Computed values

According to r2SCAN meta-GGA, the La_Ba defect in orthorhombic BaPd₂InAl (Cmme, no. 67) (1 in every 6 substituted) has an a of 6.543 Å, a length of lattice vector b of 6.522 Å, a unit cell dimension c of 10.56 Å, an average nearest-neighbor distance at the 17-coordinate dopant site of 3.472 Å and a ΔV/V (per-atom volumes) of -1.337 %.
According to HSE06 hybrid DFT, the (0001) surface of rhombohedral ScPt₃Ga₃ (R3̄, no. 148) (thickness t = 11.7 Å) (remark: doubtful: it includes the strain energy of another functional's geometry) has a surface energy σ of 1.30 J m⁻².
According to AM05, monoclinic Li₅SbO₅ (C2/m, no. 12) (remark: doubtful: it includes the strain energy of another functional's geometry) has a formation energy of -1.81 eV per atom.
At the HSE06 hybrid DFT level, the (110) surface of cubic MgYCu₂ (Fm3̄m, no. 225) (thickness t = 7.0 Å) (remark: doubtful: it includes the strain energy of another functional's geometry) shows a surface energy σ of 1.08 J m⁻².
According to SevenNet-l3i5 (machine-learned potential), the (100) surface of tetragonal TaNbSn (I4mm, no. 107) (thickness t = 3.5 Å) has a surface energy σ of 1.55 J m⁻².
At the SCAN+rVV10 level, the Ni_Co defect in hexagonal Sc₃CoIn (P6₃/mmc, no. 194) (1 in every 6 substituted) shows a density of states within about 0.4 eV of the Fermi energy of 0.786 states/eV per atom.
According to TM, the Cl_O defect (site 1 of 3) in monoclinic YGaO₃ (C2/c, no. 15) (1 in every 24 substituted) has a calculated widest DOS gap near the Fermi level EF of 2.343 eV and a calculated energy separation between the highest filled and lowest empty states of 0.142 eV.
At the GGA-PBEsol level, In3Al2NP4 (Cm) shows an electron effective mass of 0.09 m0.
At the r2SCAN meta-GGA level, the (100) surface of orthorhombic TaNb₃C₂ (Pmn2₁, no. 31) (thickness t = 9.2 Å) shows a calculated band gap Eg of 0.00 eV.
At the HSE06 hybrid DFT level, the neutral V_Cl defect (1-fold site) in monoclinic MnCl₄ (P2/c, no. 13) (30-atom host supercell) shows a calculated widest DOS gap near the Fermi level EF of 1.679 eV, a calculated energy separation between the highest filled and lowest empty states of 1.679 eV, a net spin magnetisation per cell of 19 μB and a maximum local spin moment of 3.718 μB.
According to HSE06 hybrid DFT, the Al_Cd defect (site 4 of 5) in monoclinic Cd₅HgSe₆ (Cm, no. 8) (1 in every 15 substituted) has a calculated widest DOS gap near the Fermi level EF of 1.119 eV and a calculated energy separation between the highest filled and lowest empty states of 0.000 eV.
According to SG4, tetragonal TiW₇ (P4/mmm, no. 123) has a density of states within about 0.4 eV of the Fermi energy of 0.430 states/eV per atom.